Computed values

H₃PO₄-aided breaking of the Si-Si bond by H2O under aqueous conditions in silicon modeled as the cluster Si(SiH₃)₂(OH)-SiH₃, 3 additional explicit water molecules, 1 M etchant, direct pathway without adduct formation by PBE0-D3(BJ)/SMD//B3LYP-D4 (remark: this method missed its lab check) => relative free energy of the TS (Si-O formation, Si-Si cleavage and 3 H transfers, separated reactants = 0, 25 °C) 120.1 kJ mol⁻¹, Gibbs free energy change from the separated reactants to the product complex at 25 °C -46.7 kJ mol⁻¹
dissociation of adsorbed BBB into adsorbed B2 and an adsorbed B atom on Si-terminated IrSi(011) (axes b < a < c) by harmonic transition-state theory on rev-vdW-DF2 (remark: this method missed its lab check on barriers; the saddle has no imaginary mode on a rigid slab) => log₁₀ of the forward rate constant kf (s⁻¹) at 200 °C 5.7, log₁₀ of the forward rate constant kf (s⁻¹) at 300 °C 6.9, log₁₀ of the forward rate constant kf (s⁻¹) at 400 °C 7.8, log10(k_rev/s⁻¹) at 300 °C, per site at unit coverages 9.7